Calculated properties

Compound & System & Method & Remark & Result \\
\hline
surface reaction H$_{2}$* + I* → HI* + H* on the Si-terminated Mo$_{3}$Si(110) surface & - & rev-vdW-DF2 & - & hydrogen–hydrogen distance in the transition structure (bond being broken) 2.08 Å; length of the forming H-I bond in the transition state 1.66 Å; imaginary frequency of the transition state (magnitude, rigid slab) 45 cm^-1; net Bader charge of the adsorbate at the transition state -0.27 e; zero-point energy correction to the forward activation energy -0.08 eV \\
the reaction H2* → 2 H* on Mo(111) & - & rev-vdW-DF2 & - & hydrogen–hydrogen distance in the transition structure (bond being broken) 1.21 Å; imaginary frequency of the transition state (magnitude, rigid slab) 793 cm^-1; net Bader charge of the adsorbate at the transition state -0.45 e; zero-point energy correction to the forward activation energy -0.09 eV \\
reaction H2* + Br* → HBr* + H* on Si/Ti-terminated C54-TiSi2(131) (axes a < b < c) & - & rev-vdW-DF2 & DFT didn't follow the whole path & hydrogen–hydrogen distance in the transition structure (bond being broken) 1.90 Å; length of the forming H-Br bond in the transition state 1.46 Å; imaginary frequency of the transition state (magnitude, rigid slab) 385 cm^-1; net Bader charge of the adsorbate at the transition state -0.50 e; zero-point energy correction to the forward activation energy -0.05 eV \\
surface reaction H$_{2}$* + I* → HI* + H* on the Al-terminated Al$_{3}$Ta(110) surface & - & rev-vdW-DF2 & - & hydrogen–hydrogen distance in the transition structure (bond being broken) 2.38 Å; length of the forming H-I bond in the transition state 1.66 Å; imaginary frequency of the transition state (magnitude, rigid slab) 80 cm^-1; net Bader charge of the adsorbate at the transition state -0.91 e; zero-point energy correction to the forward activation energy -0.02 eV \\
the reaction H2* + F* → HF* + H* on Rh(111) & - & rev-vdW-DF2 & - & hydrogen–hydrogen distance in the transition structure (bond being broken) 1.00 Å; length of the forming H-F bond in the transition state 1.39 Å; imaginary frequency of the transition state (magnitude, rigid slab) 626 cm^-1; net Bader charge of the adsorbate at the transition state -0.44 e; zero-point energy correction to the forward activation energy -0.01 eV \\
the reaction H2* + Br* → HBr* + H* on Al/Sc-terminated Al3Sc(111) & - & rev-vdW-DF2 & - & hydrogen–hydrogen distance in the transition structure (bond being broken) 1.81 Å; length of the forming H-Br bond in the transition state 1.46 Å; imaginary frequency of the transition state (magnitude, rigid slab) 268 cm^-1; net Bader charge of the adsorbate at the transition state -0.90 e; zero-point energy correction to the forward activation energy -0.07 eV \\
the reaction H2* → 2 H* on Ru(0001) precovered with 13.8 H per nm² & 1.02 nm² cell & rev-vdW-DF2 & - & hydrogen–hydrogen distance in the transition structure (bond being broken) 1.08 Å; imaginary frequency of the transition state (magnitude, rigid slab) 555 cm^-1; net Bader charge of the adsorbate at the transition state -0.08 e \\
reaction H2* → 2 H* on Ni-terminated δ-Ni2Si(100) (axes b < a < c) & - & rev-vdW-DF2 & - & hydrogen–hydrogen distance in the transition structure (bond being broken) 1.59 Å; imaginary frequency of the transition state (magnitude, rigid slab) 624 cm^-1; net Bader charge of the adsorbate at the transition state -0.21 e; zero-point energy correction to the forward activation energy -0.10 eV \\
the reaction H2* → 2 H* on Si-terminated tetragonal MoSi2(112) precovered with 16.9 F per nm² & 1.24 nm² cell & rev-vdW-DF2 & the barrier may be too high, as the path starts above the reactants' lowest state; the surface itself rearranges; the layer rearranges into a higher form than its reference, and a lower one may exist; may include a further rebuilding of the surface; the saddle is mainly another motion than the bond's breaking & hydrogen–hydrogen distance in the transition structure (bond being broken) 0.77 Å; imaginary frequency of the transition state (magnitude, rigid slab) 406 cm^-1; net Bader charge of the adsorbate at the transition state 0.03 e; zero-point energy correction to the forward activation energy 0.04 eV \\
H$_{2}$* → 2 H* on CH$_{2}$CHCH$_{2}$-precovered Ir(111) (2.9 CH$_{2}$CHCH$_{2}$/nm²) & simulation cell of 1.03 nm² in the surface plane & rev-vdW-DF2 & the saddle is mainly another motion than the bond's breaking & hydrogen–hydrogen distance in the transition structure (bond being broken) 0.77 Å; imaginary frequency of the transition state (magnitude, rigid slab) 377 cm^-1; net Bader charge of the adsorbate at the transition state 0.01 e; zero-point energy correction to the forward activation energy -0.02 eV \\
H$_{2}$(ads) → 2 H(ads) on mixed-terminated (Ni/Si) NiSi(111) & - & rev-vdW-DF2 & - & hydrogen–hydrogen distance in the transition structure (bond being broken) 0.88 Å; imaginary frequency of the transition state (magnitude, rigid slab) 225 cm^-1; net Bader charge of the adsorbate at the transition state -0.18 e; zero-point energy correction to the forward activation energy 0.01 eV \\
reaction H2* → 2 H* on Al-terminated θ-CuAl2(001) precovered with 9.6 Cl per nm² & simulation cell of 1.46 nm² in the surface plane & rev-vdW-DF2 & the layer has a lower arrangement that the search missed; the saddle has no imaginary mode on a rigid slab; the surface itself rearranges; may include a further rebuilding of the surface; DFT didn't follow the whole path & hydrogen–hydrogen distance in the transition structure (bond being broken) 0.98 Å; net Bader charge of the adsorbate at the transition state -0.68 e; zero-point energy correction to the forward activation energy -0.08 eV \\